Calculated properties

Q: What does WC give for PbAgBi in P63mc?
A: The mean density of states in a window of roughly ±0.2 eV centred on E$_{F}$ is 0.311 states/eV per atom.